Computed values

La2Bi2O7 (Fd-3m) / DFT-r2SCAN / variation of reflectance R with polarisation at 633 nm: 0 points / imaginary part of the interband dielectric function averaged over 800–2500 nm: 0.3 / spectrally averaged (700–1350 nm) volume-normalised absorption of a small nanosphere in water: 0.6 μm² per μm³ / spectrally averaged (400–700 nm) volume-normalised absorption of a small nanosphere in water: 4.4 μm² per μm³
MgMnTe2 (R-3m) / DFT-r2SCAN / ΔHf: -0.74 eV atom⁻¹
SbSe2 (C2/m) / HSE06+D3 (remark: relaxed again to a volume 9% smaller than its try's) / highest Γ-point phonon frequency without LO–TO splitting (HSE06): 270 cm-1 / strongest IR line intensity normalized to the sum of all IR intensities, calculated with HSE06: 41 % / IR intensity of the strongest mode (HSE06): 580 km/mol per formula unit / ΣI_IR/V (all modes, HSE06): 18.81 km/mol per Å³ / frequency ω of the mode with the highest IR intensity at the HSE06 level: 34 cm-1
MnGaGeO5 (Pnnm) / r2SCAN+U, with HSE06's ε∞ / highest zone-centre phonon wavenumber with the longitudinal-optical (LO) correction: 907 cm-1